Calculated properties

Q: What does PBEsol give for a (010) film of Fe2Zr3Si4 (about 8 Å thick (on the ordered crystal's own axes))?
A: The magnetic moment is 0.24 μB/atom.

Q: What does r2SCAN+D3(BJ) give for Ag1 Sr1 Zn1 in P-62m?
A: The density of states within about 0.4 eV of the Fermi level is 0.600 states/eV per atom.

Q: What does PBEsol+DMFT give for an atomically thin sheet of As2 C1 V2 in R-3m (2 layers)?
A: The largest lasting moment of a d shell in the paramagnet is 0.163 μB, the largest instantaneous moment of a d shell is 1.779 μB and the mass enhancement of the quasiparticles is 1.151.

Q: What does r2SCAN+D3(BJ)-ATM give for a neutral S vacancy (next to 3 Cd and 1 Zn) in Cd3Zn2S2Te3 in Cm (30-atom cell, from the pure elements)?
A: The formation energy is 3.47 eV.

Q: What does HSE06 give for B2 PdIn?
A: The calculated band gap is 0.00 eV.
Experimentally, it has a band gap of 0 eV (B2, a metal, no gap).

Task: estimate the HSE06 result for a thin (110)-oriented layer of Al1 Cu1 Pd1 Zn1 (about 11 Å thick, with In for the outermost Al).
Answer: density of states within about 0.2 eV of the Fermi level 0.267 states/eV per atom

Q: What does HISS give for an atomically thin sheet of Ge1 Sb1 Te1 in Pnna (2 layers)?
A: The electron effective mass is 0.48 m_e.

Q: What does HSE06 give for P1 Pd1 Sr1 in P63/mmc?
A: The density of states within about 0.2 eV of the Fermi level is 0.262 states/eV per atom.

Q: What does HSE06 give for neutral antisite Mo on the Pd sublattice (5-fold site) in Ge3 Mo1 Pd2 in Pmc21 (24-atom cell, from the pure elements) (remark: doubtful: it includes the strain energy of another functional's geometry)?
A: The formation energy is 2.58 eV.

Q: What does BLYP give for Fe1 Rh2 S4 in I41/amd?
A: The density of states within about 0.4 eV of the Fermi level is 0.624 states/eV per atom.

Q: What does MACE-MPA-0 (machine-learned potential) give for Co1 Ni5 Ti6 in C2/m?
A: The elastic Debye temperature is 334.6 K.

Task: estimate the rev-vdW-DF2+U result for an atomically thin sheet of C6 Fe1 N6 Sn2 in P-3 (2 layers).
Answer: electron affinity 1.91 eV